{"compound": "VTe2H", "space_group": "R3m", "method": "HSE06+D3", "mean atomic volume [Å³/atom]": 18.1}
{"compound": "HfTe3Se", "space_group": "Ama2, no. 40", "method": "HSE06", "mean atomic volume [Å³/atom]": 30.0}
{"compound": "WRu", "space_group": "Pmma, no. 51", "method": "r2SCAN", "mean atomic volume [Å³/atom]": 14.8}
{"compound": "Ba3La4O9", "space_group": "R3", "method": "HSE06", "mean atomic volume [Å³/atom]": 19.6}
{"compound": "Rb2CdSnTe4", "space_group": "I-42m, no. 121", "method": "PET-OMAD-S (machine-learned potential)", "mean atomic volume [Å³/atom]": 35.2}
{"compound": "Mg3Hf2TiPd6", "space_group": "Cmmm, no. 65", "method": "r2SCAN", "mean atomic volume [Å³/atom]": 16.9}
{"compound": "SnGe3Te4", "space_group": "Cmc2_1, no. 36", "method": "rev-vdW-DF2", "mean atomic volume [Å³/atom]": 29.1}
{"compound": "Sn6Si5C", "space_group": "Cm, no. 8", "method": "r2SCAN", "mean atomic volume [Å³/atom]": 25.0}
{"compound": "Pb2MgGeSe3S", "space_group": "Pmm2, no. 25", "method": "r2SCAN", "mean atomic volume [Å³/atom]": 25.1}
{"compound": "MgCdZn2S4", "space_group": "Cm, no. 8", "method": "MACE-MPA-0 (machine-learned potential)", "mean atomic volume [Å³/atom]": 22.4}
{"compound": "In4AlN5", "space_group": "I-4m2, no. 119", "method": "PBEsol", "mean atomic volume [Å³/atom]": 14.3}
{"compound": "WIr2Al", "space_group": "P4/mmm", "method": "HSE06", "mean atomic volume [Å³/atom]": 14.0}
{"compound": "PdRh3Ni4As2P2", "space_group": "I4mm, no. 107", "method": "PBEsol", "mean atomic volume [Å³/atom]": 12.5}
{"compound": "NiF3", "space_group": "R-3, no. 148", "method": "r2SCAN", "mean atomic volume [Å³/atom]": 10.6}
{"compound": "La3Ni2Si3", "space_group": "Cmcm, no. 63", "method": "r2SCAN", "mean atomic volume [Å³/atom]": 21.9}
{"compound": "Ag2In2TeSe3", "space_group": "C2", "method": "PBEsol", "mean atomic volume [Å³/atom]": 28.7}
{"compound": "La2Zn2SiGe", "space_group": "C2221", "method": "PBEsol", "mean atomic volume [Å³/atom]": 21.9}
{"compound": "W2Co3Ni3", "space_group": "R32, no. 155", "method": "SevenNet-0 (machine-learned potential)", "mean atomic volume [Å³/atom]": 12.1}
{"compound": "Ca4ZnCu5Al2", "space_group": "Amm2, no. 38", "method": "PET-MAD-S 1.6 (machine-learned potential)", "mean atomic volume [Å³/atom]": 18.4}
{"compound": "UBiTe", "space_group": "P4/nmm, no. 129", "method": "PBEsol", "mean atomic volume [Å³/atom]": 28.1}
{"compound": "Sn2Ge3SiC2", "space_group": "Pm, no. 6", "method": "PET-OMat-S (machine-learned potential)", "mean atomic volume [Å³/atom]": 20.4}
{"compound": "Pd3Ag2Sn", "space_group": "Cmmm, no. 65", "method": "PBEsol", "mean atomic volume [Å³/atom]": 16.1}
{"compound": "Co2Ni7PtPd2", "space_group": "I4mm, no. 107", "method": "r2SCAN", "mean atomic volume [Å³/atom]": 11.8}
{"compound": "TiNiP", "space_group": "Pnma, no. 62", "method": "PBEsol", "mean atomic volume [Å³/atom]": 12.1}